First-principles data

## OH⁻-driven scission of the Ge–O bond of Ge(GeH₃)₂(OH)–OGeH₃, a cluster model of native germanium oxide, in aqueous solution, extra explicit waters: 3, etchant: 1 M, mechanism: associative
ωB97M-V/SMD//B3LYP-D4 results
remark: this method missed its lab check; the change with temperature is unreliable
effective activation Gibbs energy at 80 °C (maximum rise above the lowest preceding minimum, reactants included): 51.1 kJ mol⁻¹
log10 of the pseudo-first-order Eyring rate constant per bond in s⁻¹ at 80 °C and 1 mol/L etchant: 5.3

## H-terminated Ge(001)-(2×1) except at the reaction site, reaction P(SiH3)3(g) → P(SiH3)2* + SiH3* (dissociative adsorption) at the two atoms of one dimer (bare Ge and bare Ge), surface supercell of 2.56 nm²
HSE06-D3(BJ)//r2SCAN+rVV10 with a ωB97M-V cluster correction results
remark: r2SCAN+rVV10 missed its lab check on barriers
activation energy from the adsorbed state: 0.79 eV
apparent barrier referenced to separated reactants: -0.79 eV
backward reaction barrier: 1.53 eV

## carbon substituting for oxygen together with added hydrogen near the amorphous HfO₂/amorphous InGaZnO₄ interface, distance from interface 1 into the amorphous InGaZnO₄: 3.1 Å
r2SCAN results
remark: one site in one model; includes a wider rearrangement of the stack; an unsure charge correction; the passivant doesn't stay bonded at the defect; its depth differs with its charge; not checked against measurements
Eb(H) at constant q = +6 (vs. free H atom, Eb > 0 means bound): 0.10 eV
binding energy Eb referenced to an isolated H atom, positive for a bound state, for the Fermi level at the valence band maximum of amorphous InGaZnO₄: 5.00 eV
dissociation energy for release of a free H atom, EF at midgap of a-InGaZnO₄: 4.25 eV
energy released on binding a free H atom, with the Fermi level at the conduction-band minimum of amorphous InGaZnO₄: 3.49 eV

## hydrogen interstitial defect in a-Sn-Zn-O, Sn/Zn = 1/1, averaged over 7 sites with the hydroxyl O coordinated by 1 Sn and 2 Zn, EF at the CBM, referenced to ½H₂
HSE06 results
remark: a learned potential made the glass; not checked against measurements
formation energy in charge state +1: -0.94 eV

## OH⁻-induced splitting of the Si–N bond of the water-solvated silicon nitride cluster Si(OH)₃-NHSiH₃, extra explicit waters: 2, etchant: 1 M, mechanism: associative
ωB97M-V/C-PCM//B3LYP-D4 results
remark: this method missed its lab check
Gibbs free energy of the reactant complex relative to the separated reactants at 25 °C: -25.2 kJ mol⁻¹
free energy of the Si–O bond-forming transition state TS1 relative to the isolated reactants at 25 °C: 21.5 kJ mol⁻¹
free-energy difference at 25 °C (first intermediate, an adduct, minus separated reactants): -6.3 kJ mol⁻¹
relative Gibbs energy of TS2 (hydrogen transfer, 25 °C, separated reactants as zero): 28.5 kJ mol⁻¹
relative free energy at 25 °C of the adduct formed as the second intermediate, with the sum of the isolated reactants set to zero: 25.4 kJ mol⁻¹
ΔG of the product complex vs. separated reactants (25 °C): -47.7 kJ mol⁻¹

## cubic ordered ZnSe₀.₂₅S₀.₇₅ in P4̄3m, cubic, point defect B_S, ordered alloy
HSE06 results
free-to-bound emission linewidth at room temperature (electron capture in charge state 0): 0.38 eV

## oxygen-vacancy–chlorine complex near the interface of an amorphous HfO₂ film on amorphous SiO₂, distance from interface 1 into the amorphous HfO₂: 5.5 Å
HSE06 results
remark: one site in one model; includes a wider rearrangement of the stack; its depth differs with its charge; not checked against measurements
energy released on binding a free Cl atom, with the Fermi level at the conduction-band minimum of amorphous HfO₂: 3.94 eV

## CuAu-ordered Ga₀.₅Al₀.₅As in P4̄m2, tetragonal, point defect Ni_Al, ordered alloy
HSE06 results
remark: less sure for a partly filled d or f shell; this method missed its lab check
acceptor level (−/0) above Ev: 0.37 eV
acceptor level (−/0) below Ec: 1.47 eV

## one Cl atom on free-standing single-layer 1H-MoS₂ bearing one top-face O-for-S substitution
r2SCAN+rVV10 results
remark: bonds of the sheet break open; new bonds form within the sheet; the atom probably desorbs more easily than it passes
zero-point correction to the barrier to pass through the sheet from where it lands (from above): 0.03 eV

## H loss from Si₂H₆* to give SiH₃SiH₂* and H* on the Si-terminated (111) facet of NiSi₂ already carrying 15.6 Ni adatoms per nm², A = 1.15 nm²
harmonic transition-state theory on optB88-vdW//rev-vdW-DF2 results
remark: the same calculation in rev-vdW-DF2 missed its lab check on clean surfaces' barriers; the surface itself rearranges; an adsorbate has partly split
200 °C forward rate constant, log10(k/s⁻¹): 7.6
300 °C forward rate constant, log10(k/s⁻¹): 8.7
400 °C forward rate constant, log10(k/s⁻¹): 9.4

## amorphous InGaZnO4 (cooled at 3 K/ps), Ga atom (bonded to 4 O; 3.83 Å from the defect) at an O vacancy holding one H (charge -1; as H on metal; the missing O was bonded to 2 In and 1 Zn; nearest metals In at 1.8 Å, In at 1.9 Å, Zn at 2.2 Å, Ga at 3.3 Å and Zn at 3.5 Å)
r2SCAN results
remark: not checked against measurements; a learned potential made the glass; it may ionize in a larger cell; metals trap two of the electrons, and in HSE06 such forms are almost never as stable as charge +1; without the cell's charged background, about 0.2 eV higher per unit of positive charge; with the core hole its sign may differ
initial-state Ga 1s core-level binding energy shift relative to the Ga average in the defect-free film: 0.24 eV
Ga 1s BE shift (initial state only, same atom, defective minus pristine): 0.01 eV

## interstitial H near the interface of SiO2 on relaxed Si0.75Ge0.25(001), on the a-SiO₂ side, 5.8 Å from interface 2, bonds: 1 O at charge +1, 1 Si at charge -1
TASK results
remark: one site in one model; a metastable level in HSE06; its depth differs with its charge; the same calculation in HSE06 missed its lab check
E(+1/0) − EV, with EV of Si₀.₇₅Ge₀.₂₅: 0.70 eV